Computed values

Calculations on the etch step (*O)2SiF2 + HCl(g) → (*O)SiClF2 + *OH (HCl breaking the Si-O back bond; once the site has reacted with 1 HF) on α-cristobalite SiO2(101) with 4.9 F per nm² (1.63 nm² cell) with rev-vdW-DF2//r²SCAN+rVV10 (remark: not checked against measurements) yield an energy of adsorption before reaction (negative = favourable) of -0.19 eV, a reaction energy from separated reactants to product of 0.34 eV and an energy of reaction from isolated reactants to product at the most favorable site sampled of -0.02 eV.
With HSE06 on r²SCAN geometries, we obtain for an O atom (bonded to 2 In, 1 Ga and 1 Zn at 1.96 to 2.35 Å) in amorphous InGaZnO4 (cooled at 3 K/ps) (defect-free, quenched sample 3) (remark: such values missed their lab check; a learned potential made the glass) a C_Q (e²qQ/h) of ¹⁷O of 2.95 MHz.
With r²SCAN-D4//PBE0-D3(BJ), we obtain for the gas-phase reaction Zn(thd)2 → Zn(thd) + thd (thd: 2,2,6,6-tetramethyl-3,5-heptanedionato) (remark: not checked against measurements) a bond dissociation enthalpy at 298 K of 414.9 kJ/mol.
With r²SCAN-D4//ωB97X-D3(BJ), we obtain for the gas-phase ion-pair formation e⁻ + GaH(NMe2)2 → GaH(NMe2)⁺ + NMe2⁻ + e⁻ (remark: not checked against measurements) a 0 K thermochemical limit for the reaction of 9.20 eV.